Calculated properties

| compound | space group | case | theory | remark | result |
|---|---|---|---|---|---|
| cleavage of hydrogen from surface-bound CH3O, with HCHO and H both staying adsorbed, on NbSi2(10-12) terminated by silicon | - | - | r2SCAN+rVV10//rev-vdW-DF2 | the same calculation in rev-vdW-DF2 missed its lab check | activation barrier relative to the adsorbed reactant 1.51 eV |
| CH3CC(ads) → CH2CC(ads) + H(ads) on Ni-terminated δ-Ni2Si(100) (axes b < a < c) | - | - | rev-vdW-DF2 | - | C-H bond length in the transition state (breaking bond) 1.72 Å; ν_imag of the transition state (magnitude, slab frozen) 698 cm-1; net QTAIM charge on the adsorbate in the transition state -1.66 e; zero-point vibrational energy correction to the forward reaction barrier -0.11 eV |
| bare Ru(0001) | - | C atom (in C4H12N2Si; bonded to 3 H and N; one of 4 alike) of reacted SiH2(NMe2)2 (split into C4H13N2Si (on Ru) and H (on Ru)), coverage 0.99 per nm² | r2SCAN ΔSCF on r2SCAN+rVV10 geometries | not checked against measurements; other products may be lower; the hole is probably overscreened in this small cell; a charge-transfer final state, so the main line may lie higher | core-level C 1s binding-energy shift (relative to C bonded to 3 H and N in gaseous SiH2(NMe2)2, after adding the adsorbate-free surface's work function) -0.50 eV; final-state (screening) part of the C 1s shift (relative to C bonded to 3 H and N in gaseous SiH2(NMe2)2, after adding the adsorbate-free surface's work function) -1.71 eV |
| a free-standing (101) film of 8 cation layers cut from polar orthorhombic (Pca21) HfO2 | - | polar axis c, with 2 × (O replaced by 2 F) on each face per 36 Å² cell | r2SCAN on r2SCAN+rVV10 geometries | not checked against measurements; includes the effect of the field from its faces' net charge; it may have no barrier to the lower form; only metastable | excess energy normalised to surface area, averaged over both sides, taking the crystal and free HF and H2O at 0 K as zero -0.285 J m⁻²; total energy referenced to the monoclinic (P21/c) bulk crystal and isolated HF and H2O at T = 0 K -19.2 meV per cation; ΔE_rxn per O exchanged for 2 F (clean-slab reference, HF consumed, H2O formed, negative if favored) -2.707 eV |
| AlMe2Cl adsorbed on amorphous SiO2 with 4.1 F per nm² | - | coverage 0.69 per nm², reacted: split into AlCH3Cl (on O) and CH3 (on Si), 1 Al-C bond opened | RPBE-D3//r2SCAN+rVV10 | not checked against measurements; one small patch, and a learned potential made the glass; counts from the monomer, though the vapour can be largely dimers; the surface is metastable, as it has a lower form; other products may be lower | reactive adsorption energy relative to the gas-phase molecule (negative = exothermic) -1.82 eV |
| Al13 Rh4 | C2/m, No. 12 | - | rev-vdW-DF2 | not checked against measurements | ΔfG at T = 200 °C within the harmonic approximation -0.593 eV/atom; ΔfG at T = 300 °C within the harmonic approximation -0.592 eV/atom; ΔfG at T = 400 °C within the harmonic approximation -0.591 eV/atom |
| gaseous ZnMe(tBu) | - | - | PBE0-D3(BJ) | - | d_min(Zn-C), central atom to ligand 1.930 Å; longest Zn-C bond length, centre to ligand 1.963 Å; q(Zn) of the central atom, IAO 1.14 e; QTAIM atomic charge q(Zn) at the central atom 0.80 e |
| gas-phase dissociative ionization e⁻ + AlMe(tBu) → AlMe + tBu⁺ + 2 e⁻ | - | - | PBE0-D3(BJ)//ωB97X-D3(BJ) | not checked against measurements | 0 K thermochemical limit for the reaction 8.09 eV |